DFT results

Formula	Space group	Theory	Calculated band gap [eV]
BaMg2	P63/mmc, #194	HSE06	0.00
BiCuSb14Te24	Cm, #8	HSE06	0.00
BaMg2O3	Immm	an optimally tuned hybrid with spin-orbit coupling	5.70
AuAl31O48	R3, #146	HSE06	2.54
CuHg2GaTe4	I-42m, #121	HSE06	0.53
AgSbN2	I-42d, #122	r2SCAN	0.00
Ag2Zn(CO3)2	R-3, #148	HSE06	3.10
Y16Al15CrO48	P-1, #2	r2SCAN0	7.32
dehydroxylated pyrophyllite (Al2Si4O11)	P-1, #2	HSE06	6.13
CdGa4Sb4Se	R3m, #160	G0W0 with spin-orbit coupling	0.53
CaAgSeF	P4/nmm, #129	HSE06	2.11
InSe3	P1	HSE06	1.45